Calculated properties

When Rb3PoF (space group Pm-3m) is calculated with B1WC, the theoretical minimum direct band gap is 2.566 eV. When magnesium metaborate (space group I4/m) is calculated with HSE06, the theoretical minimum direct band gap is 6.713 eV.